Simulation summary

MACE-MPA-0+D3(BJ) (machine-learned potential) run on orthorhombic magnesium silicon nitride (Pna21), Zn_Mg defect, site fraction 1/8 finished: substitution energy = 1.65 eV
DFT-PBE run on barium zirconium niobium oxide (Ba2ZrNbO6) (Fm-3m), Sb_Nb defect, site fraction 1/4 finished: substitution energy = 4.63 eV
PET-OMat-S (machine-learned potential) run on GaIn2AsSb2 (P3m1), Al_In defect (next to 3 As and 1 Sb), site fraction 1/8 finished: substitution energy = -0.12 eV
SevenNet-0 (machine-learned potential) run on CdMgSSe (Pmm2), N_Se defect (site 1 of 3), site fraction 1/6 finished: substitution energy = 2.25 eV
PET-OMat-S (machine-learned potential) run on cadmium manganese selenide (CdMnSe2) (Cm), Cl_Se defect (next to 3 Cd and 1 Mn), site fraction 1/16 finished: substitution energy = -0.31 eV
DFT-PBEsol run on LiHg3 intermetallic (P63/mmc), In_Li defect, +1.2% (0001) epitaxial strain, dopant fraction 1/6 finished: substitution energy = 1.10 eV
PET-OMat-S (machine-learned potential) run on SiC (P3m1), N substituting for C (site 5 of 5), 1 in 20 finished: substitution energy = -1.10 eV
DFT (LDA) run on TiPBr (P3m1), Si_P defect, site fraction 1/9 (remark: doubtful: it includes the strain energy of another functional's geometry) finished: substitution energy = 2.11 eV
PBE+D3(BJ) run on beta-PdBi2, As_Bi defect, -1.2% (001) epitaxial strain, dopant fraction 1/18 finished: substitution energy = 0.27 eV
TPSS run on AlZr2C MAX phase, S_C defect, site fraction 1/8 (remark: doubtful: it includes the strain energy of another functional's geometry) finished: substitution energy = -0.59 eV
DFT-r2SCAN run on hexagonal Na3P (P63/mmc), Si substituting for P, 1 in 6 finished: substitution energy = 2.64 eV
DFT-r2SCAN run on Zr3CN (R3c), O substituting for N, 1 in 6 (remark: doubtful: it includes the strain energy of another functional's geometry) finished: substitution energy = -2.08 eV
DFT-PBEsol run on lithium tantalum niobium oxide (Li2TaNbO6) (R3), Pd_Li defect (site 2 of 2), site fraction 1/8 finished: substitution energy = 5.38 eV
DFT-PBE run on indium zinc sulfide (I41/amd), Li_Zn defect, site fraction 1/4 (remark: doubtful: it includes the strain energy of another functional's geometry) finished: substitution energy = 0.01 eV
DFT-PBE run on Ga3Al2As5 (Cm), Si substituting for As (site 4 of 5), 1 in 15 finished: substitution energy = 1.53 eV
MACE-MPA-0+D3(BJ) (machine-learned potential) run on Ga5AlP5As (Pm), Sn substituting for Ga (site 1 of 5), 1 in 10 finished: substitution energy = 0.99 eV